Calculated properties

Co<sub>16</sub>FeGe<sub>7</sub>O<sub>32</sub> [Cm] by hybrid DFT (HSE06) (remark: the magnetic order is undecided) -> net magnetic moment μ 0.8 μB per atom
Dy<sub>2</sub>Ni<sub>2</sub>Cu [Immm] by DFT (r2SCAN) (remark: 4f moments left out) -> net magnetic moment μ 0.0 μB per atom